* half-Heusler ScNiBi: r²SCAN+SOC valence split off energy 0.35 eV, valence spin splitting 0.00 meV, conduction spin splitting 23 meV, conduction spin splitting coefficient α 0.39 eV Å
* Sr2MnPt3Si4 [P-4m2]: r2SCAN bulk modulus 111 GPa
* ZnNi2F6 [P4_2/mnm]: r²SCAN+U hole mass (in the ab plane) 6.5 m_e, hole mass (along c) 2.8 m_e
* TiV2C2 [Immm]: r2SCAN mean Bader charge (Ti) 1.51 e, mean Bader charge (V) 1.18 e, mean Bader charge (C) -1.94 e
* Sc2TiNbN4 [P2/m]: r2SCAN shear modulus 178 GPa, Young's modulus 436 GPa, Poisson ratio 0.22, density 5.61 g/cm³, hydrostatic bulk modulus 262 GPa, universal anisotropy index 0.11
* Er2Ni12As7 [P-6]: r2SCAN absorption of a small sphere in water (400 to 700 nm) 18 μm²/μm³, absorption of a small sphere in water (700 to 1350 nm) 6.3 μm²/μm³
* Y2GeSb [Cmcm]: r²SCAN+rVV10 interband ε2 (0.5 eV) 24, interband ε2 (0.75 eV) 21, interband ε2 (1 eV) 19, interband ε2 (1.25 eV) 17, interband ε2 (1.5 eV) 13, interband ε2 (2 eV) 13
* CuCoTeO6 [Pc]: r²SCAN+U sizes of spin moments (with spin-orbit coupling, Cu) 1.03 μB
* Ca2YAu [P4mm]: r2SCAN permittivity at 633 nm (ε1) -10, permittivity at 633 nm (ε2) 8.2
* La2Zn2Si3 [Cmcm]: r2SCAN absorption of a small sphere in water (400 to 700 nm) 15 μm²/μm³, absorption of a small sphere in water (700 to 1350 nm) 5.0 μm²/μm³
* Li5NbO5 [C2/m]: r2SCAN bulk over shear modulus 1.50, longitudinal sound speed 7.92 km/s, transverse sound speed 4.70 km/s, mean sound speed 5.21 km/s, Debye temperature 728 K, minimum lattice thermal conductivity 2.1 W/(m K)
* LaPt4Sn12 [Im-3]: r2SCAN reflectance (450 nm) 61 %, reflectance (550 nm) 59 %, reflectance (633 nm) 54 %, reflectance (650 nm) 54 %
* Bi3InS6 [Cmc2_1]: r²SCAN+rVV10 elastic constant (C44) 18.9 GPa, elastic constant (C55) 13.5 GPa, elastic constant (C66) 13.1 GPa
* Ba4ZnBi4 [P4_2/nmc]: r²SCAN+rVV10 mean Bader charge (Ba) 1.27 e, mean Bader charge (Zn) 0.03 e, mean Bader charge (Bi) -1.28 e
* Y5Sn3Se [P6_3/mcm]: r2SCAN electrons per atom (filled shells, Y 4d) 2.0, band centre from the Fermi level (filled shells, Y 4d) -2.35 eV, electrons per atom (filled shells, Sn 5s) 1.4, band centre from the Fermi level (filled shells, Sn 5s) -7.51 eV, electrons per atom (filled shells, Sn 5p) 3.2, band centre from the Fermi level (filled shells, Sn 5p) -2.09 eV
* ZnNi(CN)4 (zinc tetracyanonickelate) [P4_2/mcm]: r2SCAN elastic constant (C11) 49.9 GPa, elastic constant (C12) 49.6 GPa, elastic constant (C13) 68.4 GPa, elastic constant (C33) 119 GPa, elastic constant (C44) -0.1 GPa, elastic constant (C66) 11.2 GPa
* Eu5In2Sb6 [Pbam]: r²SCAN+rVV10 interband ε2 (0.5 eV) 17, interband ε2 (0.75 eV) 8.6, interband ε2 (1 eV) 8.0, interband ε2 (1.25 eV) 7.5, interband ε2 (1.5 eV) 6.9, interband ε2 (2 eV) 8.7
* PrZn3As3 [P6_3/mmc]: r²SCAN shifted to the HSE06 gap refractive index at 589 nm (across c) 4.58, refractive index at 589 nm (along c) 5.00
* Ni4Ir2Pt3 [C2/m]: r2SCAN net moment 0.65 μB/atom
* TiNb4Mn5 [P4/mmm]: r2SCAN field gradient Vzz (Ti) -0.48 ×10²¹ V/m², field gradient's asymmetry (Ti) 0.00, quadrupole coupling size (Ti) 2.85 MHz, highest NQR line (Ti) 0.611 MHz
* BaAu6Ge2 [P4/mmm]: r2SCAN shear modulus 23.7 GPa, Young's modulus 64.8 GPa, Poisson ratio 0.37, density 13.1 g/cm³, hydrostatic bulk modulus 79.9 GPa, universal anisotropy index 1.7
* LaBSe3 [P21/c]: r2SCAN volume 24.1 Å³/atom
* Zr6CoRh2 [Amm2]: r2SCAN states at the Fermi level per eV per atom of its element (Zr 4d) 0.85, states at the Fermi level per eV per atom of its element (Co 3d) 0.49, states at the Fermi level per eV per atom of its element (Rh 4d) 0.36
* Ni7GaBi2As2 [I4/mmm]: r2SCAN field gradient Vzz (Ga) -0.95 ×10²¹ V/m², field gradient's asymmetry (Ga) 0.00, quadrupole coupling size (Ga) 3.91 MHz, highest NQR line (Ga) 1.95 MHz, field gradient Vzz (Bi) 18.3 ×10²¹ V/m², field gradient's asymmetry (Bi) 0.00